Calculated properties

## amorphous InGaZnO4 of low density (4.75 g/cm³), O atom (bonded to 1 In and 2 Ga; 3.06 Å from the defect) at interstitial H (charge -1; as H on metal; nearest metals Ga at 1.6 Å, In at 2.3 Å, Zn at 2.7 Å, Ga at 3.0 Å and Ga at 3.0 Å)
r2SCAN results
remark: such values missed their lab check; a learned potential made the glass; usually not the lowest form at this charge; includes a lasting rearrangement of the glass
NQCC C_Q for ¹⁷O: 5.84 MHz
electric field gradient asymmetry parameter: 0.36

## amorphous In-Zn-O with In:Zn = 1:3, O atom (bonded to 2 In and 1 Zn; 3.86 Å from the defect) at interstitial H (charge -1; as a hydroxyl; nearest metals Zn at 2.4 Å, Zn at 2.4 Å, In at 2.5 Å, In at 2.6 Å and Zn at 3.4 Å)
LAK on r2SCAN geometries results
remark: such values missed their lab check; a learned potential made the glass; it may ionize in a larger cell; metals trap two of the electrons, and in HSE06 such forms are almost never as stable as charge +1
NQCC C_Q for ¹⁷O: 2.63 MHz